| Crystal | Space group | Theory | States at the Fermi level per eV per atom of its element (Ca 3d) | States at the Fermi level per eV per atom of its element (Pt 5d) | States at the Fermi level per eV per atom of its element (Bi 6s) | States at the Fermi level per eV per atom of its element (Bi 6p) |
|---|---|---|---|---|---|---|
| CaPtBi | F-43m | r2SCAN+rVV10 | 0.40 | 0.45 | 0.014 | 0.87 |